DFT results

Calculations on the fluorine–phosphorus complex (F_i–P_Si) in 4H-SiC (4H polytype, charge +1, spin 1/2, on the quasi-cubic site of Si, about C1 symmetry, nucleus: C with 4 Si at 1.87 to 1.89 Å, 2.68 Å from the atom with the most spin) with r2SCAN on HSE06 geometries (remark: this charge is never the stable one; in a test radical the isotropic part was over 25% off the all-electron value) yield an isotropic ¹³C hyperfine coupling a of 41.6 MHz and an axial ¹³C hyperfine coupling b (A∥ = a + 2b) of 6.31 MHz.